DFT results

FeScTeO6 (space group P42nm); r2SCAN+U shifted to the HSE06 gap; RI at 589 nm (polarization ⊥ c): 2.08; index of refraction along c at a wavelength of 589 nm: 2.19
FeHfSi2 (space group Immm); r2SCAN; logarithmic derivative of the magnetic moment with respect to volume: 4.81; bulk modulus (K): 145 GPa